Simulation summary

formula	space group	functional	remark	polycrystalline transverse sound velocity [km s⁻¹]	θD from elastic constants [K]
Sn2Mg4SiGeN8	P1	PET-OMat-S (machine-learned potential)	-	4.109	580.7
Y4SeSTe4	Imm2	PET-OMat-S (machine-learned potential)	-	1.813	185.2
Ag2CuTeS3Cl	Cm	PET-OMat-S+D3(BJ) (machine-learned potential)	-	1.410	168.5
IrTiZr2Hf4Si8	Pm	PET-OMat-S (machine-learned potential)	-	3.012	391.6
AgCs5SeS2	Cm	PET-OMAD-S+D3(BJ) (machine-learned potential)	-	1.233	123.5
V3Nb2TaN6	Amm2	PET-OMAD-S (machine-learned potential)	-	4.532	709.1
ScInAl2O6	R3	MACE-MPA-0 (machine-learned potential)	-	4.401	669.4
AlIn3Sc2N6	P2/m	PET-OMat-S+D3(BJ) (machine-learned potential)	-	4.109	600.9
TeSe8	P1	SevenNet-l3i5+D3(BJ) (machine-learned potential)	doubtful: it relaxed to a cell whose proportions differ from the given one's by over 8%	1.363	153.9
GaAlI6O18	P3	SevenNet-l3i5 (machine-learned potential)	-	1.823	243.8
CdMgNa4Cl8	P2/m	SevenNet-l3i5 (machine-learned potential)	-	1.990	230.4
Zn2MgBe2O5	Cm	MACE-MPA-0+D3(BJ) (machine-learned potential)	-	3.788	592.0